## bare amorphous HfO$_{2}$ substrate, reaction Hf(NMe2)4 → Hf(NMe2)3* + NMe2* (Hf(NMe2)4 = tetrakis(dimethylamido)hafnium), 10 Pa gas pressure, 1.19 nm² cell
transition-state theory on rev-vdW-DF2//r2SCAN+rVV10 results
remark: this method missed its lab check on sticking probabilities; one patch of a glass that a learned potential made; other bonds change too; the adsorbed molecule has a nearly broken bond
Arrhenius activation energy referenced to the adsorbed state at 250 °C: 0.35 eV
log10(k/s⁻¹) from the adsorbed state at 250 °C: 10.0